Computed values

formula & system & theory & remark & result \\
\hline
wurtzite CoO(0001) with 5.7 bridging OH per nm² (a model of cobalt's native oxide) & H2O adsorbed on a full inhibitor layer of butanethiol (bound by BuSH + OH* → C4H9S* + H2O; 5.7 per nm²), 1.40 nm² cell & r2SCAN+rVV10 & includes a rearrangement of the surface & shortest O–Co distance between the molecule and the surface (O in the molecule, Co in the surface) 1.99 Å; shortest H–S distance between the molecule and the surface (H in the molecule, S in the surface) 2.23 Å; net Bader charge of the adsorbed molecule -0.03 e \\
amorphous MoO₃ surface bearing 4.1 OH groups per square nanometer, a model of the native oxide on Mo metal & reaction O-H* + Mo(PhEt)2 → O-Mo(PhEt)(PhEt·H)* (Mo(PhEt)2 = bis(ethylbenzene)molybdenum), surface cell area 1.46 nm² & HSE06-D3(BJ)//r2SCAN+rVV10 & not checked against measurements; one patch of a glass that a learned potential made; other bonds change too & ΔE, separated reactants → adsorbed products -1.51 eV \\
a-SiO₂ (4.1 OH/nm²) & reaction O-H* + Hf(NMe2)4 → O-Hf(NMe2)3* + HNMe2 (Hf(NMe2)4 = tetrakis(dimethylamido)hafnium) at a full inhibitor layer of (dimethylamino)dimethyl(octyl)silane (bound by SiMe2(nOct)(NMe2) + H* → SiC10H23* + C2H7N; 2.8 per nm²), less one molecule per cell,, in-plane cell area 1.45 nm², pressure of the gas 10 Pa & transition-state theory on ωB97M-V//r2SCAN+rVV10 & not checked against measurements; one patch of a glass that a learned potential made; the reference layer relaxed to a lower form; the slab has a lower form; with estimated vibrations & Arrhenius activation energy at 250 °C, relative to the adsorbed state 0.57 eV; log10 of the first-order rate constant for reaction of the adsorbed species, in s⁻¹, at 250 °C 3.4; base-10 logarithm of the reverse rate coefficient in s⁻¹ at 250 °C 0.3; log10[k_des(product) (s⁻¹)] at 250 °C 12.6; log10 of the fraction of impinging molecules that react at 250 °C -7.3 \\
bare (110) face of tungsten & tris(tert-butoxy)(hydroxy)silane adsorbed on a full inhibitor layer of butanethiol (bound by BuSH → C4H9S* + ½ H2; 6.1 per nm²), surface cell area 1.48 nm² & rev-vdW-DF2//r2SCAN+rVV10 & not checked against measurements & energy change on adsorption of the intact molecule (negative if bound) -0.55 eV \\
aminated monoclinic HfO2(001), with 3.8 bridging NH2 and 3.8 bridging OH per nm² & reaction N-H* + HfCl4 → N-HfCl3* + HCl at a full inhibitor layer of aniline (bound by aniline + NH2* → C6H6N* + NH3; 3.8 per nm²), less one molecule per cell,, 1.06 nm² cell, gas at 10 Pa & transition-state theory on r2SCAN+rVV10 & not checked against measurements; the slab has a lower form; with estimated vibrations & log10 of the frequency factor for reaction of the adsorbed molecule in s⁻¹ at 250 °C 13.1; log10 of the first-order rate constant for reaction of the adsorbed species, in s⁻¹, at 250 °C 0.0 \\
clean TiN(100) & reaction MoCl5 → MoCl5* (between the inhibitors) at a full inhibitor layer of 1,2-ethanedithiol (bound by ethanedithiol → C2H5S2* + ½ H2; 3.4 per nm²), surface cell area 1.78 nm² & r2SCAN+rVV10 & not checked against measurements; the inhibitors move aside, over an unknown barrier; the reference layer relaxed to a lower form; the top may be a constrained point on the way into the layer & ETS relative to the separated reactants -1.57 eV \\
hydroxylated hexagonal La2O3(0001), with 10.0 OH per nm² & reaction O-H* + RuO4 → O-RuO3(OH)*, 1.20 nm² cell & optB88-vdW//r2SCAN+rVV10 & r2SCAN+rVV10 missed its lab check on barriers; the slab has a lower form; the surface has many forms, and lower ones may exist & ETS relative to the separated reactants -0.44 eV \\
bare Mo(110) & reaction WCl5 → WCl* + Cl* + Cl* + Cl* + Cl*, 1.12 nm² cell & optB88-vdW//r2SCAN+rVV10 & not checked against measurements & ΔE, separated reactants → adsorbed products -7.73 eV \\
bare (0001) face of ruthenium & reaction Ru(EtCp)2 → C14H17Ru* + H* (by C-H scission; Ru(EtCp)2 = bis(ethylcyclopentadienyl)ruthenium) at a full inhibitor layer of (tert-butyl)(dimethylamino)dimethylsilane (bound by SiMe2(tBu)(NMe2) → SiC8H20N* + ½ H2; 1.9 per nm²), less one molecule per cell,, surface cell area 1.57 nm² & optB88-vdW//r2SCAN+rVV10 & not checked against measurements; an unconfirmed saddle; the inhibitors move aside, over an unknown barrier & ETS relative to the separated reactants -1.14 eV; energy barrier with respect to the adsorbed state 0.38 eV; TS energy on the inhibited surface relative to that on the uninhibited surface, each at its best site 0.53 eV \\
bare (111) face of copper & reaction Ru(EtCp)(dmpd) → Ru(dmpd)* + EtCp* (Ru(EtCp)(dmpd) = (2,4-dimethylpentadienyl)(ethylcyclopentadienyl)ruthenium) at a full inhibitor layer of butanethiol (bound by BuSH → C4H9S* + ½ H2; 6.1 per nm²), in-plane cell area 1.48 nm², pressure of the gas 10 Pa & transition-state theory on rev-vdW-DF2//r2SCAN+rVV10 & not checked against measurements; a surface atom is drawn up, over an unknown barrier; from a constrained structure, not a true saddle; its electronic state is in doubt; with estimated vibrations & log10 of the first-order rate constant for reaction of the adsorbed species, in s⁻¹, at 250 °C -25.7 \\
amorphous Si₃N₄ surface with 4.3 NH₂ nm⁻² and 4.3 NH nm⁻² & reaction [C4H10O3Si]H* + MoCl5 → [C4H10O3Si]MoCl4* + HCl at a full inhibitor layer of butyltrihydroxysilane (bound by Si(nBu)(OH)3 + NH2* → SiC4H11O3* + NH3; 3.4 per nm²), in-plane cell area 1.16 nm², pressure of the gas 10 Pa & transition-state theory on r2SCAN+rVV10 & not checked against measurements; from a constrained structure, not a true saddle; its edge-sharing tetrahedra may be unusually reactive; its electronic state is in doubt; one patch of a glass that a learned potential made; the slab has a lower form; with estimated vibrations & Arrhenius activation energy at 400 °C, relative to the adsorbed state 0.77 eV; log10 of the frequency factor for reaction of the adsorbed molecule in s⁻¹ at 400 °C 10.7; log10 of the first-order rate constant for reaction of the adsorbed species, in s⁻¹, at 400 °C 4.9 \\
H–Si(110) (every top-layer Si singly H-terminated) & reaction Si-H* + GeCl4 → Si-Cl* + GeHCl3, surface cell area 1.25 nm² & rev-vdW-DF2//r2SCAN+rVV10 & not checked against measurements & ΔE, separated reactants → adsorbed products -0.72 eV; ΔE, separated reactants → separated products -0.41 eV; desorption energy of the gaseous by-product 0.31 eV \\
distorted cubic TaN(100), bare & reaction MoOF4 → MoF4* + O*, in-plane cell area 1.54 nm², pressure of the gas 10 Pa & transition-state theory on optB88-vdW//r2SCAN+rVV10 & r2SCAN+rVV10 missed its lab check on sticking probabilities; a lower path may exist; a structure isn't fully relaxed; its electronic state is in doubt; the ideal slab's distortion is peculiar to this cell & Arrhenius activation energy at 250 °C, relative to the adsorbed state 1.23 eV; log10 of the first-order rate constant for reaction of the adsorbed species, in s⁻¹, at 250 °C 1.6; log10 of the fraction of impinging molecules that react at 250 °C 0.0 \\
model Ru native oxide: disordered RuO₂ overlayer on Ru(0001), 3.8 OH per nm² & reaction hexyne → C6H9* + H* (by C-H scission; hexyne = 3-hexyne), surface cell area 1.57 nm² & r2SCAN+rVV10 & not checked against measurements; one patch of a glass that a learned potential made & ΔE, separated reactants → adsorbed products -1.02 eV \\